DFT results

Calculations on ThMn2 in P63/mmc, #194 (AFM, alternating (11-20) planes) with AM05 yield a mean density of states in a window of roughly ±0.4 eV centred on E_F of 1.542 states/eV per atom, a spin polarization P close to the Fermi level of 1.73 % and a highest spin moment of any atom of 1.874 μB.
With DFT-r2SCAN, we obtain for Hf5NbC2N4 in P-3m1, #164 a mean density of states in a window of roughly ±0.4 eV centred on E_F of 0.278 states/eV per atom.
With rVV10, we obtain for CdNiS2 in Fd-3m, #227 a mean density of states in a window of roughly ±0.4 eV centred on E_F of 0.629 states/eV per atom.
With r2SCAN+rVV10, we obtain for In2Al4N3Sb3 in P3m1, #156 (at a pressure of 6 GPa) a mean density of states in a window of roughly ±0.4 eV centred on E_F of 0.245 states/eV per atom.
With PBE+D3(BJ), we obtain for MoReS2Se2 in P3m1, #156 a mean density of states in a window of roughly ±0.4 eV centred on E_F of 0.418 states/eV per atom.
With r2SCAN+rVV10, we obtain for ScTaNi2Ga2 in Pmc21, #26 a mean density of states in a window of roughly ±0.4 eV centred on E_F of 0.665 states/eV per atom.
Calculations on Fe6CuSn4 in R-3m, #166 (at a pressure of 20 GPa) with RPBE yield a mean density of states in a window of roughly ±0.4 eV centred on E_F of 0.637 states/eV per atom, a spin polarization P close to the Fermi level of -29.98 % and a highest spin moment of any atom of 1.952 μB.
Calculations on Fe5Co3B4 in Cm, #8 (under biaxial strain of -2.4% in the (010) plane) with DFT (LDA) (remark: doubtful) yield a mean density of states in a window of roughly ±0.4 eV centred on E_F of 1.018 states/eV per atom.
With DFT (LDA), we obtain for Hf3NbO8 in Amm2 (remark: doubtful: a missing or small moment may come from starting with too little spin, or none) a mean density of states in a window of roughly ±0.4 eV centred on E_F of 0.339 states/eV per atom.
With DFT-r2SCAN, we obtain for Li2Fe3TeO8 in P63mc, #186 (under biaxial strain of +2.25% in the (0001) plane) a mean density of states in a window of roughly ±0.4 eV centred on E_F of 0.250 states/eV per atom, a spin polarization P close to the Fermi level of -99.47 %, a highest spin moment of any atom of 4.013 μB, a strain energy per atom of 7.549 meV atom⁻¹ and an average in-plane stress (tensile positive) of 5.348 GPa.
Calculations on Sn8C7Ge in P3m1, #156 with DFT-r2SCAN (remark: doubtful) yield a mean density of states in a window of roughly ±0.4 eV centred on E_F of 0.116 states/eV per atom.
With DFT-PBEsol, we obtain for Ga5BN4Sb2 in P3m1, #156 a mean density of states in a window of roughly ±0.4 eV centred on E_F of 0.128 states/eV per atom.
Calculations on Co5Pd3Pb2Ge2 in Pmm2, #25 (at a pressure of 4.5 GPa) with RPBE yield a mean density of states in a window of roughly ±0.4 eV centred on E_F of 0.946 states/eV per atom, a spin polarization P close to the Fermi level of -24.36 % and a highest spin moment of any atom of 1.201 μB.
With DFT-r2SCAN, we obtain for Hf2Ni3Si4 in Cmce (+1% biaxial strain in the (001) plane) a mean density of states in a window of roughly ±0.4 eV centred on E_F of 0.373 states/eV per atom, a strain energy per atom of 2.912 meV atom⁻¹ and an average in-plane stress (tensile positive) of 3.439 GPa.
Calculations on Ru2Pd5Ge2Si2 in P3m1, #156 with WC yield a mean density of states in a window of roughly ±0.4 eV centred on E_F of 0.496 states/eV per atom.
With optB88-vdW, we obtain for Ge2Sn5C5 in P3m1 (at 1 GPa) a mean density of states in a window of roughly ±0.4 eV centred on E_F of 0.288 states/eV per atom.
With DFT-PBE, we obtain for EuCo2Al9 in P6/mmm, #191 (+1.5% axial strain in the [1-100] direction) a mean density of states in a window of roughly ±0.4 eV centred on E_F of 0.506 states/eV per atom, a spin polarization P close to the Fermi level of 55.46 %, a highest spin moment of any atom of 6.597 μB, a strain energy per atom of 1.414 meV atom⁻¹ and an axial stress under uniaxial loading (tensile positive) of 1.878 GPa.
Calculations on SnReS2Te2 in Pmn21, #31 with DFT (LDA) yield a mean density of states in a window of roughly ±0.4 eV centred on E_F of 0.540 states/eV per atom.
Calculations on TiTaCo8Cu2 in R3m (-3% uniaxial strain along [0001], other dimensions held) with DFT-PBEsol yield a mean density of states in a window of roughly ±0.4 eV centred on E_F of 1.228 states/eV per atom, a spin polarization P close to the Fermi level of -45.59 %, a highest spin moment of any atom of 0.994 μB, a strain energy per atom of 12.31 meV atom⁻¹ and an axial stress under uniaxial loading (tensile positive) of -12.09 GPa.
With DFT-r2SCAN, we obtain for C36 TiCo2 in P63/mmc, #194 (remark: doubtful) a mean density of states in a window of roughly ±0.4 eV centred on E_F of 1.076 states/eV per atom, a spin polarization P close to the Fermi level of -36.00 % and a highest spin moment of any atom of 1.489 μB.
With PBE+D3(BJ), we obtain for Pt4SSe3Te4 in P3m1, #156 (+1% axial strain in the [0001] direction) a mean density of states in a window of roughly ±0.4 eV centred on E_F of 0.352 states/eV per atom.
Calculations on Mo3ReS8 in Pmm2, #25 (under biaxial strain of -1.5% in the (010) plane) with DFT-PBE yield a mean density of states in a window of roughly ±0.4 eV centred on E_F of 0.227 states/eV per atom.
Calculations on Mn2SiO4 in Fd-3m with DFT-PBEsol (remark: not the ground state; doubtful) yield a mean density of states in a window of roughly ±0.4 eV centred on E_F of 0.247 states/eV per atom and a spin polarization P close to the Fermi level of 46.36 %.
With r2SCAN+rVV10, we obtain for La2MgIn9 in P-3m1, #164 (under biaxial strain of -3% in the (0001) plane) a mean density of states in a window of roughly ±0.4 eV centred on E_F of 0.423 states/eV per atom.
Calculations on Cu2NiTe3 in P-6m2, #187 with DFT-r2SCAN (remark: doubtful) yield a mean density of states in a window of roughly ±0.4 eV centred on E_F of 0.603 states/eV per atom and a spin polarization P close to the Fermi level of -25.53 %.
Calculations on MoB2 in P63/mmc with PW91 yield a mean density of states in a window of roughly ±0.4 eV centred on E_F of 0.296 states/eV per atom.
Calculations on RuVO4 in P21/c, #14 (under biaxial strain of +1% in the (001) plane) with DFT-PBEsol yield a mean density of states in a window of roughly ±0.4 eV centred on E_F of 0.865 states/eV per atom, a strain energy per atom of 2.477 meV atom⁻¹ and an average in-plane stress (tensile positive) of 4.741 GPa.
With DFT-PBE, we obtain for Fe5B2Si in I4/mcm, #140 (+0.75% axial strain in the [001] direction) a mean density of states in a window of roughly ±0.4 eV centred on E_F of 0.832 states/eV per atom, a spin polarization P close to the Fermi level of -39.94 %, a highest spin moment of any atom of 2.134 μB, a strain energy per atom of 0.310 meV atom⁻¹ and an axial stress under uniaxial loading (tensile positive) of 1.558 GPa.
Calculations on CsHfF3 in Pm-3m, #221 with DFT-PBE yield a mean density of states in a window of roughly ±0.4 eV centred on E_F of 0.823 states/eV per atom, a C11 of 111.2 GPa, a C12 of 40.82 GPa and a C44 of -7.08 GPa.
With rev-vdW-DF2, we obtain for Ga2SbB3As6 in P3m1, #156 a mean density of states in a window of roughly ±0.4 eV centred on E_F of 0.408 states/eV per atom.
With DFT-PBE, we obtain for W6AlSiC4 in P-6m2, #187 (+1% axial strain in the [1-100] direction) a mean density of states in a window of roughly ±0.4 eV centred on E_F of 0.595 states/eV per atom.
With r2SCAN+rVV10, we obtain for C14 W2Ni3Si (-0.5% axial strain in the [0001] direction) a mean density of states in a window of roughly ±0.4 eV centred on E_F of 0.849 states/eV per atom, a strain energy per atom of 0.427 meV atom⁻¹ and an axial stress under uniaxial loading (tensile positive) of -2.386 GPa.